Computed values

With r²SCAN+rVV10, we obtain for the band of the twist of CH2 bonded to C and Ru (mixed with the rock of CH2 bonded to C and Ru; the lower in wavenumber of 2 such; one mode per cell) at the reacting site after the step Ru(dmbd)(CO)3 → Ru(dmbd)(CO)2* + CO (dmbd = 2,3-dimethylbutadiene) on β-Si3N4(0001) with 6.0 NH2 and 6.0 NH per nm² (1.5 nm² cell) (remark: such values missed their lab check in r2SCAN+rVV10; the product may have lower forms) a harmonic wavenumber of 777 cm-1.

Calculations on the band of the Si-O stretch of OH bonded to Si (mixed with the motion of the slab's own bonds; 3 modes per cell) at the reacting site after the step O-H* + SiMe3(NMe2) → O-SiMe3* + HNMe2 on Q³ α-cristobalite SiO2(101) surface (4.9 SiOH nm⁻²) (1.6 nm² cell) with HSE06-D3(BJ) (remark: such values missed their lab check in r2SCAN+rVV10; the product may have lower forms) yield a harmonic wavenumber (intensity-weighted mean) of 974 cm-1.